## IGZO (R3m), Cd(In)
HSE results
remark: this charge state isn't settled
displacement of the Cd atom from the lattice site (charge +1): 0.09 Å